Calculated properties

* cubic Mg2ScNbO6 in #225: DFT-HSE06 formation energy -2.51 eV per atom
* orthorhombic Hf6CdAg5 in #35: N12 formation energy -0.07 eV per atom
* hexagonal BaNi3Ga2 in #191: DFT (LDA) formation energy -0.34 eV per atom
* tetragonal BaAuCuGe2 in #119: DFT-HSE06 (remark: doubtful: it includes the strain energy of another functional's geometry) formation energy -0.41 eV per atom
* tetragonal ZrAl2Si in #139: DFT-PBEsol formation energy -0.52 eV per atom
* trigonal Ca2SCl2 in #164: HSE06+D3(BJ) formation energy -2.61 eV per atom
* orthorhombic SnPbSi2O8 in #65: r2SCAN+rVV10 formation energy -2.04 eV per atom
* AgCuHgGeTe4 in I-4: DFT-PBEsol formation energy -0.07 eV per atom